DFT results

## Zr2VRu5B2 [P4/mbm]
DFT-r2SCAN results
bare intraband plasma frequency ħω_p: 2.77 eV
energy of the lowest plasmon mode: 22.88 eV
solar absorptance α_s (opaque): 44 %
visible light transmission (VLT) through a 10 nm film: 13 %
width of the energy range where the principal components of Re ε differ in sign: 0.00 eV
interband ε_2 averaged over 800–2500 nm: 20

## BaPt3AuGa [P-6m2, hexagonal]
DFT-r2SCAN results
bulk elastic modulus: 130 GPa

## CoPt [I41/amd]
r2SCAN + SOC results
MAE/V: -2.15 MJ/m³
magneto-crystalline anisotropy energy E_MCA: -0.36 meV per magnetic atom
magnetization due to electron spin: 1.05 T
measured: CoPt (L1_0, P4/mmm): magnetic anisotropy constant 4.9 MJ/m³ (300 K, uniaxial Ku); CoPt (P4/mmm): saturation magnetisation 1 T (0 K, bulk)

## Pd3Te4 [R-3m, rhombohedral]
r2SCAN+rVV10 results
rigidity modulus: 25.4 GPa
tensile modulus: 67.3 GPa
lateral contraction ratio ν: 0.33
D_calc: 8.46 g/cc
bulk modulus: 61.6 GPa
universal anisotropy index A^U: 1.4

## RhF3 [Fd-3m, cubic]
r2SCAN shifted to the HSE06 gap results
static refractive index n(0): 1.77
ε_∞: 3.12
real refractive index (589 nm): 1.84
constringence: 13
E_onset (direct absorption, α = 1/μm): 3.28 eV
computed offset of the absorption onset above the band gap: 0.10 eV

## CuAu3 [I4/mmm, tetragonal]
DFT-r2SCAN results
DOS(E_F): 0.26 per eV per atom

## K3NaCo2Cl8 [P-3m1, trigonal]
r2SCAN+U+rVV10 results
E(VB) − E(VB−1) in the spin channel of the valence-band maximum: 0.00 eV

## Sr2RuGa3 [P63/mmc, hexagonal]
DFT-r2SCAN results
bare intraband plasma frequency ħω_p: 3.09 eV
lowest bare plasma energy over all polarisations: 3.03 eV
energy of the lowest plasmon mode: 12.78 eV
solar absorptance α_s (opaque): 46 %
visible light transmission (VLT) through a 10 nm film: 25 %
width of the energy range where the principal components of Re ε differ in sign: 0.00 eV

## In2CrBr8 [C2/m, monoclinic]
DFT-HSE06 results
computed minimum direct band gap: 2.55 eV

## Sc3NiPt2 [P4/mmm, tetragonal]
DFT-r2SCAN results
λ at the reflectance dip: 410 nm
reflectance at the dip: 26 %

## Ba3Ga2Al4 [C2/m]
DFT-r2SCAN results
rigidity modulus: 24.8 GPa
tensile modulus: 61.2 GPa
lateral contraction ratio ν: 0.23
D_calc: 4.19 g/cc
bulk modulus: 38.1 GPa
universal anisotropy index A^U: 0.40

## PtCuAl2 [Fm-3m]
DFT-r2SCAN results
λ at the reflectance dip: 740 nm
reflectance at the dip: 35 %